Computed values

We ran DFT-HSE06 on O vacancy with 2 added F atoms near the amorphous HfO2/amorphous In2O3 interface (0.6 Å into the amorphous In2O3 from interface 1) (remark: one site in one model; a metastable level; the glass itself may hold the carrier; involves a charge at which the stack's own anions bond to each other; this method missed its lab check) and found that its (+2/+1) charge transition level above the VBM of amorphous In2O3 is 1.14 eV.